DFT results

With r²SCAN, we obtain for Pd at the Σ17 (410) symmetric tilt grain boundary ([001] tilt axis) in fcc Cu (Cu substitutional site, 2.7 Å off the boundary plane, 1 solute/0.79 nm²) (remark: this method missed its lab check) a segregation energy from a substitutional site in bulk Cu (negative if bound) of 0.02 eV.